With HISS, we obtain for the orthorhombic HgCd₄S₄Te (100) surface (#44) (thickness t = 8.5 Å) a calculated band gap E_g of 1.96 eV. Measurements on bulk GaSb (zinc-blende, F-43m) find a band gap of 0.68 eV (direct). With HSE06, we obtain for the rhombohedral GaSb (112̄0) surface (#166) (thickness t = 8.7 Å) a calculated band gap E_g of 0.82 eV. Calculations on the (010) surface of BaSr2FeO5 (Immm) (8.8 Å film) with HSE06 yield a calculated band gap E_g of 0.00 eV. Calculations on a freestanding sheet of monoclinic InSbS (#12) (2 monolayers) with HSE06+D3 yield a calculated band gap E_g of 2.18 eV. Calculations on hexagonal W₃PN₂ (#190) with vdW-DF2 yield a calculated band gap E_g of 0.00 eV. With HSE06, we obtain for monoclinic SrBa₅S₅O (#8) a calculated band gap E_g of 3.27 eV. With HISS, we obtain for the orthorhombic Fe₃N₂ (001) surface (#62) (thickness t = 5.5 Å) a calculated band gap E_g of 0.00 eV. With HSE06, we obtain for a (100) film of BaZn2InSn (about 9 Å thick (on the ordered crystal's own axes)) a calculated band gap E_g of 0.00 eV. Experiment gives FeTe2 (marcasite, Pnnm) a band gap of 0.92 eV (polycrystal, thermal gap, from data above 600 K). With HISS, we obtain for pyrite-type FeTe₂ (#205) a calculated band gap E_g of 1.24 eV. Calculations on the orthorhombic HfBaSe₃ (110) surface (#63) (thickness t = 10.0 Å) with HISS+SOC yield a calculated band gap E_g of 2.51 eV. Calculations on the hexagonal Al₂MgB₆ (101̄0) surface (#191) (thickness t = 9.1 Å) with PBEsol yield a calculated band gap E_g of 0.00 eV. With HISS+SOC, we obtain for a freestanding sheet of tetragonal PbIn₂F₄ (#139) (1-layer) a calculated band gap E_g of 3.44 eV.